With r2SCAN+rVV10, we obtain for a free-standing (111) slab of monoclinic (P21/c) HfO₂ with 5 cation layers (εxx = εyy = +1.5%, clean slab) (remark: not checked against measurements) a normal stress along the film's 7.37 Å in-plane cell edge for bulk material under identical strain (compression negative) of 6.01 GPa, a yy component of the bulk stress tensor at equal strain (x along the 7.37 Å cell vector, z along the film normal, positive for tension) of 4.15 GPa, an in-plane shear stress along the 7.37 Å cell axis (absolute value, bulk reference at the same strain) of 0.72 GPa, a tensile surface stress along the 7.37 Å in-plane lattice vector (compression negative) of 4.51 N/m, a surface stress perpendicular to the 7.37 Å cell edge (tensile positive) of 2.32 N/m and an absolute off-diagonal component of the surface stress tensor, with one axis along the 7.37 Å cell edge of 1.13 N/m.

Calculations on the reaction [C6H17N2Si]* + TiCl4 → Cl* + [C6H17N2Si]TiCl3* at a full inhibitor layer of bis(dimethylamino)dimethylsilane (bound by SiMe2(NMe2)2 → SiC6H17N2* + ½ H2; 1.9 per nm²) on clean Ru(0001) (A = 1.57 nm² per cell) with r2SCAN+rVV10 (remark: not checked against measurements; from a constrained structure, not a true saddle) yield a transition-state energy referenced to the reactants at infinite separation of -0.66 eV.

With PBEsol on HSE06 geometries, we obtain for a substitutional N impurity at the O site next to a substitutional Mg impurity at the Si site in α-quartz SiO₂ [P3₂21] (charge +1, spin 1, about C1 symmetry, nucleus: O with 2 Si at 1.59 to 1.63 Å, 2.79 Å from the atom with the most spin) an isotropic hyperfine interaction with the oxygen-17 nucleus of -8.11 MHz, an anisotropic ¹⁷O hyperfine coupling constant b (A∥ = a + 2b) of -2.34 MHz, a ¹⁷O quadrupolar coupling constant CQ of -5.37 MHz and a Voronoi atomic spin population ρ of 0.029 electrons.

Calculations on an In atom (with a share of the trapped electrons; neighbours O at 2.08, 2.10 and 2.36 Å; nearest metal Zn at 2.93 Å; 3.27 Å from the defect) at an O vacancy holding one H (charge -1; as H on metal; the missing O was bonded to 2 In, 1 Ga and 1 Zn; nearest metals Zn at 1.6 Å, Ga at 2.2 Å, In at 2.4 Å, Ga at 3.1 Å and In at 3.3 Å) in amorphous InGaZnO4 with HSE06 ΔSCF on r2SCAN geometries (remark: not checked against measurements; a learned potential made the glass; metals trap two of the electrons, and in HSE06 such forms are almost never as stable as charge +1; without the cell's charged background, about 0.2 eV higher per unit of positive charge) yield an In 3d BE shift vs. mean In BE of the defect-free film of -0.25 eV.

With HSE06 ΔSCF, we obtain for an O atom (bonded to 2 Si at 1.61 to 1.64 Å with an angle of 149°; 2.0 Å from the defect's centre; 0.3 Å into the amorphous SiO2 from the interface) at a regular Si-Si bond with added 2 H (charge 0; 1.3 Å into the Si from the interface) in a stack of N-incorporated SiO₂ on Si(001) (remark: atoms' shifts narrowly missed their lab check; one small model of the interface) an O 1s chemical shift relative to the same atom in the absence of the defect of 0.16 eV.

With PBEsol (partly with r2SCAN force constants) + T-matrix and Boltzmann transport, we obtain for a substitutional Ca impurity at the Si site in 4H-SiC [P6₃mc] (4H, Si(k) site, charge state +1, 3 unpaired electrons, free-carrier scattering neglected, defect concentration 1 × 10²⁰ cm⁻³, directionally averaged) (remark: the same calculation in r2SCAN missed its lab check on dopants that give free carriers; the defect's scattering is probably a little low; leaves out scattering by the defect's spin or reorientation; from a small supercell, whose images affect the defect strongly) a κ_lat at 300 K with boundary scattering (L = 20 nm) of 23.3 W/m-K, a κ_lat at 300 K with boundary scattering (L = 100 nm) of 47.1 W/m-K and a κ_lat at 300 K with boundary scattering (L = 1000 nm) of 76.3 W/m-K.

With r2SCAN with semicore states, we obtain for an O atom (bonded to 3 In at 2.05 to 2.12 Å) in amorphous mixed oxide of indium, gallium and zinc in the atomic proportions 4:2:3 (non-defective cell, melt-quench realization 6) (remark: such values missed their lab check; a learned potential made the glass) a ¹⁷O quadrupole coupling constant (C_Q) of 6.22 MHz.

Calculations on a substitutional Zn impurity at the Al site next to a substitutional C impurity at the Al site in α-Al₂O₃ [R3̄c] (C1-symmetric defect with net charge 0) with r2SCAN yield a mean C–O distance (defect C to 3 O neighbours) of 1.295 Å and a net μ_spin of 0 Bohr magnetons.

With scalar-relativistic MP2, we obtain for a pair of neutral Li and Nb atoms in vacuum (head-on approach along the lowest potential curve found, at the stated c.m. energy) (remark: not checked against measurements) a classical turning point at 1000 eV of 0.3138 Å and a classical turning point at 3000 eV of 0.1803 Å.

Calculations on F on O's site in amorphous In-Ga oxide (In:Ga = 3:1) (charge +1, as a fluoride ion, with F bonded to In at 2.19 Å, In at 2.21 Å, In at 2.21 Å) with r2SCAN (remark: a learned potential made the glass) yield a wavenumber of the highest harmonic normal mode of the defect in a frozen host of 380 cm-1 and a Bader partial charge on that fluorine of -0.79 e.

With r2SCAN+rVV10, we obtain for the reaction C2H5O* + H2O → EtOH + OH* at a full inhibitor layer of ethanol (bound by EtOH → C2H5O* + ½ H2; 5.9 per nm²) on clean Mo(110) (A = 1.54 nm² per cell) (remark: the reference surface relaxed to a lower form) a dTS(H–O) of the bond formed in the reaction of 1.32 Å, a dTS(O–H) of the bond cleaved in the reaction of 1.11 Å, a shorter of the two scissile oxygen–molybdenum bond distances at the transition state of 2.27 Å, an oxygen–molybdenum distance in the transition state for the longer of the two such bonds broken in the reaction of 2.36 Å, a lower bound on the imaginary frequency of the transition state of 267 cm-1 and a zero-point energy difference between the transition state and the separated reactants of 0.00 eV.

Calculations on the reaction N-Zr(C5H5)(NMe2)2* + NH3 → N-Zr(C5H5)(NH2)(NMe2)* + HNMe2 (co-reactant's ligand exchange; following N-H* + ZrCp(NMe2)3 → N-Zr(C5H5)(NMe2)2* + HNMe2; the grafted Zr is bonded to one NH of the surface) on β-Si₃N₄(0001) surface with 6.0 NH₂/nm² and 6.0 NH/nm² (A = 1.50 nm² per surface cell) with transition-state theory on HSE06-D3(BJ)//r2SCAN+rVV10 (remark: r2SCAN+rVV10 missed its lab check on barriers) yield a log₁₀ of the rate of crossing the barrier from the gas, per free site, in s⁻¹, at p = 1 Torr and T = 100 °C of -3.6, a log₁₀ of the rate of crossing the barrier from the gas, per free site, in s⁻¹, at p = 1 Torr and T = 200 °C of -2.4, a log₁₀ of the rate of crossing the barrier from the gas, per free site, in s⁻¹, at p = 1 Torr and T = 300 °C of -1.6, a log₁₀ of the rate of crossing the barrier from the gas, per free site, in s⁻¹, at p = 1 Torr and T = 400 °C of -1.0, a base-10 logarithm of the rate constant (s⁻¹) at 100 °C, with the adsorbed state as the initial state of 4.6 and a base-10 logarithm of the rate constant (s⁻¹) at 200 °C, with the adsorbed state as the initial state of 6.5.

Calculations on a Ga atom (bonded to 4 O; 3.67 Å from the defect) at an O vacancy (charge 0; the missing O was bonded to 3 Ga; nearest metals Ga at 1.5 Å, Ga at 1.6 Å, Ga at 2.2 Å, Ga at 3.4 Å and Ga at 3.7 Å) in a-GaZnO (Ga:Zn = 5:1) with r2SCAN (remark: not checked against measurements; a learned potential made the glass; with the core hole its sign may differ) yield an initial-state Ga 1s core-level shift (CLS) from the mean Ga binding energy in the defect-free film of 0.34 eV and a defect-induced initial-state shift in the Ga 1s binding energy of the same atom of -0.01 eV.

Calculations on the fourth transition state in the aqueous cleavage of the Si-O bond of Si(OSiH3)2(NH2)-OSiH3 (a cluster model of silicon oxynitride) by acid hydrolysis with H3O⁺ (3 further explicit waters, etchant at 1 mol/L, associative path; at this point: Si-O breaks) with ωB97M-V/SMD//B3LYP-D4 yield a Si-O Wiberg bond order (bond to the leaving group) of 0.18, a q_IAO(central Si) of 1.90 e and a net atomic charge of the leaving O from IAO population analysis of -0.86 e.

Calculations on cubic Al₃Sc(1 1 0) [Pm3̄m] (L12 structure, 17.3 Å slab, relaxed in the 1×1 cell, cut between atomic planes 1.44 Å apart, with Al and Sc outermost on one side and Al on the other, on the side cut with Al and Sc outermost, for the outermost Al atom) with r2SCAN yield a vertical shift from the bulk lattice site (positive towards the vacuum) of 0.02 Å, a lateral atomic relaxation from the bulk-truncated position of 0.00 Å, a Bader effective charge Q of -0.48 e and a shortest Al-Al interatomic distance of 2.852 Å.